Computed values

When NdYCl$_{3}$ (C2/m) is calculated with DD-r2SCANH (remark: 4f levels left out), the theoretical E$_{gap}$ is 1.36 eV.
When KAsTeO$_{6}$ (P312) is calculated with DD-RSH-CAM with spin-orbit coupling, the theoretical E$_{gap}$ is 7.33 eV.
We ran HSE06 on Sr4RuO6 (R-3c) and found that its theoretical E$_{gap}$ is 1.94 eV.
When Zn$_{4}$O$_{3}$Te (I$\bar{4}$2m) is calculated with r2SCAN, the theoretical E$_{gap}$ is 0.58 eV.
We ran HSE06 on SrZnCl4 (I41/a) and found that its theoretical E$_{gap}$ is 6.06 eV.
When 1T-SiS2 (P-3m1) is calculated with HSE06, the theoretical E$_{gap}$ is 2.25 eV.
We ran r2SCAN on YPd$_{2}$Al (P6$_{3}$/mmc) and found that its theoretical E$_{gap}$ is 0.00 eV.
When Bi2SeS2 (R3m) is calculated with HSE06, the theoretical E$_{gap}$ is 1.07 eV.